Computed values

r²SCAN+rVV10//rev-vdW-DF2 run on splitting of chemisorbed BF into boron and fluorine adatoms on Mo(110) pre-covered by boron at 23.2 atoms/nm², surface cell area 1.12 nm² (remark: the same calculation in rev-vdW-DF2 missed its lab check on clean surfaces' barriers; the barrier may be too high, as the path starts above the reactants' lowest state) finished: ETS − EIS, with the adsorbed reactant as initial state = 1.56 eV, activation energy of the reverse reaction from the separately adsorbed products = 1.72 eV, transition-state energy relative to that on the clean surface, both referenced to the gas phase = -0.27 eV
r²SCAN+rVV10//rev-vdW-DF2 run on H loss from cyclo[CH(O)CHCHCHCH]* to the surface, giving cyclo[CCHCH(O)CHCH]* + H*, on Ru(10-11) (remark: the same calculation in rev-vdW-DF2 missed its lab check) finished: ETS − EIS, with the adsorbed reactant as initial state = 0.60 eV